Computed values

| crystal | case | theory | remark | mean length of the stretching bonds [Å] | Cartesian force constant between the bond's two atoms (along the bond) [eV/Å²] |
|---|---|---|---|---|---|
| amorphous SiO2 surface with 4.1 OH groups per nm² | band of the antisymmetric Si-O stretch of O bonded to two Si (one mode per cell) at the reacting site after the step O-H* + SiH3(NiPr2) → O-SiH3* + HNiPr2, supercell cross-section 1.5 nm² | r2SCAN+rVV10 | one small patch, and a learned potential made the glass; the product may have lower forms | 1.622 | 26.7 |